Calculated properties

1. rhombohedral GaInTe2 (space group R3m): PBE+D3(BJ) C44 11.18 GPa
2. trigonal SbTe (space group P-3m1): DFT-LDA C44 43.93 GPa
3. Co3PtGeSi3 (space group R3): PET-OMat-S (machine-learned potential) C44 65.05 GPa, Voigt-Reuss-Hill Poisson ratio ν_VRH 0.342, polycrystalline P-wave velocity 5.601 km s⁻¹, polycrystalline transverse sound velocity 2.742 km s⁻¹, Debye temperature from elastic wave velocities 398.3 K
4. tetragonal Cu2TaYSi4 (space group P4mm): MACE-MPA-0 (machine-learned potential) C44 90.46 GPa
5. rhombohedral TiHfCs4Cl12 (space group R-3m): PET-OMat-S (machine-learned potential) C44 3.50 GPa
6. trigonal Ga2CS (space group P3m1): PET-OMAD-S (machine-learned potential) C44 35.98 GPa, Voigt-Reuss-Hill Poisson ratio ν_VRH 0.242, polycrystalline P-wave velocity 5.828 km s⁻¹, polycrystalline transverse sound velocity 3.399 km s⁻¹, Debye temperature from elastic wave velocities 447.2 K
7. trigonal CdPbSe2 (space group P3m1): DFT (PBE) C44 -13.19 GPa
8. rock-salt AlP (space group Fm-3m): RPBE C44 43.66 GPa
9. trigonal WTiN (space group P3m1): PET-OMat-S (machine-learned potential) C44 92.26 GPa, Voigt-Reuss-Hill Poisson ratio ν_VRH 0.297, polycrystalline P-wave velocity 5.897 km s⁻¹, polycrystalline transverse sound velocity 3.167 km s⁻¹, Debye temperature from elastic wave velocities 456.6 K
10. LiNa2CuS2 (space group P-6m2): PET-OMat-S (machine-learned potential) C44 17.10 GPa
11. tetragonal HgBa2H6 (space group I4/mmm): PET-OMAD-S (machine-learned potential) C44 26.05 GPa, Voigt-Reuss-Hill Poisson ratio ν_VRH 0.243, polycrystalline P-wave velocity 3.144 km s⁻¹, polycrystalline transverse sound velocity 1.833 km s⁻¹, Debye temperature from elastic wave velocities 249.3 K
12. rhombohedral CdHgSr4Ge2 (space group R-3m): PET-MAD-S 1.6 (machine-learned potential) C44 24.19 GPa
13. YSc2AlN4 (space group R3m): PET-OMAD-S (machine-learned potential) C44 121.8 GPa, Voigt-Reuss-Hill Poisson ratio ν_VRH 0.234, polycrystalline P-wave velocity 8.664 km s⁻¹, polycrystalline transverse sound velocity 5.105 km s⁻¹, Debye temperature from elastic wave velocities 753.0 K
14. rhombohedral WV8Ta3 (space group R3m): PET-OMat-S (machine-learned potential) C44 59.30 GPa
15. Cd3Be2S5 (space group R3m): PET-OMat-S (machine-learned potential) C44 21.50 GPa
16. tetragonal NbTaS8 (space group P422): PET-MAD-S 1.6 (machine-learned potential) C44 44.84 GPa
17. trigonal InSc5N6 (space group P-3m1): PET-OMAD-S (machine-learned potential) C44 115.4 GPa, Voigt-Reuss-Hill Poisson ratio ν_VRH 0.222, polycrystalline P-wave velocity 8.524 km s⁻¹, polycrystalline transverse sound velocity 5.094 km s⁻¹, Debye temperature from elastic wave velocities 746.2 K
18. rhombohedral GaInS3 (space group R32): MACE-MPA-0 (machine-learned potential) C44 14.38 GPa
19. cubic AlAg2Li (space group Fm-3m): optB88-vdW C44 52.91 GPa, Voigt-Reuss-Hill Poisson ratio ν_VRH 0.311, polycrystalline P-wave velocity 4.238 km s⁻¹, polycrystalline transverse sound velocity 2.219 km s⁻¹, Debye temperature from elastic wave velocities 294.3 K
20. tetragonal AgSrSeH (space group P4/nmm): PET-MAD-S 1.6 (machine-learned potential) C44 26.04 GPa, Voigt-Reuss-Hill Poisson ratio ν_VRH 0.277, polycrystalline P-wave velocity 3.747 km s⁻¹, polycrystalline transverse sound velocity 2.080 km s⁻¹, Debye temperature from elastic wave velocities 254.3 K
21. rhombohedral Pb3Si (space group R3m): MACE-MPA-0 (machine-learned potential) C44 4.40 GPa, Voigt-Reuss-Hill Poisson ratio ν_VRH 0.420, polycrystalline P-wave velocity 2.372 km s⁻¹, polycrystalline transverse sound velocity 0.880 km s⁻¹, Debye temperature from elastic wave velocities 90.22 K
22. tetragonal Sn2Cu3Mn3 (space group P4mm): PET-OMat-S (machine-learned potential) C44 55.63 GPa
23. rhombohedral Zn5Se2Te3 (space group R3m): Stillinger-Weber (force field) C44 26.49 GPa, Voigt-Reuss-Hill Poisson ratio ν_VRH 0.319, polycrystalline P-wave velocity 4.542 km s⁻¹, polycrystalline transverse sound velocity 2.341 km s⁻¹, Debye temperature from elastic wave velocities 263.0 K
24. rhombohedral AlGaPSb (space group R3m): PET-OMat-S (machine-learned potential) C44 29.94 GPa
25. CdMn3Te4 (space group P-3m1): SevenNet-0 (machine-learned potential) (remark: not the ground state) C44 3.54 GPa
26. trigonal GaIn3Se4 (space group P3m1): MACE-MPA-0+D3(BJ) (machine-learned potential) C44 8.87 GPa, Voigt-Reuss-Hill Poisson ratio ν_VRH 0.283
27. ScGa2AlN4 (space group P-42m): PET-OMat-S (machine-learned potential) C44 100.2 GPa
28. tetragonal NaTaO3 (space group P4/mbm): PET-OMAD-S+D3(BJ) (machine-learned potential) C44 84.50 GPa, Voigt-Reuss-Hill Poisson ratio ν_VRH 0.198, polycrystalline P-wave velocity 6.453 km s⁻¹, polycrystalline transverse sound velocity 3.961 km s⁻¹, Debye temperature from elastic wave velocities 573.9 K
29. Ga4AlPAs4 (space group R3m): SevenNet-0+D3(BJ) (machine-learned potential) C44 25.73 GPa, Voigt-Reuss-Hill Poisson ratio ν_VRH 0.319, empirical-model Hv 4.320 GPa, polycrystalline P-wave velocity 4.759 km s⁻¹, polycrystalline transverse sound velocity 2.456 km s⁻¹, Debye temperature from elastic wave velocities 290.9 K
30. Ti12Zn2TlSn (space group P-6m2): MACE-MPA-0 (machine-learned potential) C44 42.45 GPa
31. tetragonal ZrSiSe (space group P4/nmm), same cell size and shape as ZrSiS: MACE-MPA-0 (machine-learned potential) C44 113.0 GPa, Voigt-Reuss-Hill Poisson ratio ν_VRH 0.264, polycrystalline P-wave velocity 7.491 km s⁻¹, polycrystalline transverse sound velocity 4.240 km s⁻¹, Debye temperature from elastic wave velocities 548.0 K
32. rhombohedral InTiO3 (space group R3c): MACE-MPA-0 (machine-learned potential) C44 50.95 GPa